Within vdW-DF2, OH on an otherwise clean Pd(111) surface (molecularly adsorbed at 0.95 per nm²) is found to have a shortest bond from adsorbate O to surface Pd of 2.21 Å.